DFT results

At the PBE0 level, rhombohedral Ge3Si11 in R3m shows a calculated band gap E_g of 1.58 eV.

According to PBE+D3(BJ), monoclinic SnNbS4 in P2/m (at 1 GPa) has a cell length a of 5.494 Å, a b-axis length of 3.490 Å, a c-axis length of 6.420 Å, a density of 4.586 g/cm³, a mean nearest-neighbour (NN) spacing of 2.486 Å and an average of the 6 shortest interatomic distances from the Sn site of 2.593 Å.

According to PBEsol, B2 CdAu has a DOS near E_F (about ±0.2 eV) of 0.248 states/eV per atom and a Fermi velocity averaged over the Fermi surface of 15.30 10⁵ m/s.

According to MACE-MPA-0 (machine-learned potential), In2GaSb3 in P3m1 (+2% biaxial strain in the (0001) plane) has an E(ε) − E(0) of 7.243 meV atom⁻¹ and an average in-plane normal stress (+ tensile, − compressive) of 1.657 GPa.

At the optB88-vdW level, monoclinic ordered SnPtS3.5Se0.5 in Cm (+1.5% [100] uniaxial strain) shows a CBM effective mass of 0.55 m_0.

At the PBEsol level, cubic NaGe3 in Pm-3m shows a mean atomic volume of 18.9 Å³/atom.

At the PBEsol level, tetragonal YOCl in P4/nmm (remark: without LO-TO splitting) shows an ω_max(Γ) of 520 1/cm.

At the PBE level, Cu3Au-type Pt3Cd shows a DOS near E_F (about ±0.2 eV) of 0.963 states/eV per atom, a Fermi velocity averaged over the Fermi surface of 4.141 10⁵ m/s, a Voigt–Reuss–Hill shear modulus of 53.01 GPa, a Hill-averaged Young's modulus of 145.6 GPa, an elastic stiffness constant C11 of 235.9 GPa and an elastic stiffness constant C12 of 168.5 GPa.